First-principles data

At the SCAN level, Sn<sub>4</sub>GeS<sub>4</sub>Se<sub>6</sub> in P3m1 (remark: doubtful: it includes the strain energy of another functional's geometry) shows a formation energy from the elements of -0.3 eV per atom. According to SOGGA11, Zn5S3TeSe in P1 has a formation energy from the elements of -0.5 eV per atom. At the r2SCAN+rVV10 level, SrPtGe2 in R-3m (remark: doubtful: it includes the strain energy of another functional's geometry) shows a formation energy from the elements of -0.8 eV per atom. At the PBEsol+D3(BJ) level, CsLi<sub>2</sub>Sb in R-3m shows a formation energy from the elements of -0.6 eV per atom. According to hybrid DFT (HSE06), anti-CdI2-type Ti2O in P-3m1 has a formation energy from the elements of -1.9 eV per atom. According to DFT (r2SCAN), La<sub>2</sub>Mn<sub>3</sub>CoGe<sub>4</sub> in C222 has a formation energy from the elements of -0.6 eV per atom. As measured, Ca3Al2O6 (Pa-3) has a formation enthalpy of -3.3805 eV/atom (298.15 K). At the r2SCAN+D3(BJ) level, tricalcium aluminate in I4/mmm shows a formation energy from the elements of -3.3 eV per atom. At the DFT (LDA) level, Ge<sub>4</sub>As<sub>3</sub>PSe<sub>4</sub> in P1 (remark: doubtful: it includes the strain energy of another functional's geometry) shows a formation energy from the elements of -0.1 eV per atom. At the DFT (PBEsol) level, CoRh<sub>3</sub>Si<sub>8</sub> in P422 shows a formation energy from the elements of -0.5 eV per atom. According to DFT (PBEsol), Mn5HgS2Te4 in P3m1 (remark: not the ground state) has a formation energy from the elements of 0.0 eV per atom. According to hybrid DFT (HSE06), LuCoBN in P4/nmm has a formation energy from the elements of -1.0 eV per atom. According to DFT (LDA), PbZn<sub>4</sub>S<sub>4</sub>Te in R3m (remark: doubtful: it includes the strain energy of another functional's geometry) has a formation energy from the elements of -0.6 eV per atom.